| compound | symmetry | functional | lowest zone-centre optic mode frequency (negative when imaginary) [1/cm] |
|---|---|---|---|
| KLaTi2O6 | Fm-3m | MACE-MPA-0 (machine-learned potential) | -159.2 |